| Compound | Theory | n-type doping limit below the CBM [eV] | p-type Fermi-level pinning energy above the valence-band maximum [eV] |
|---|---|---|---|
| ZnSc₂O₄ spinel | the study of doping limits (r2SCAN, against HSE06's band edges) | 1.11 | 1.86 |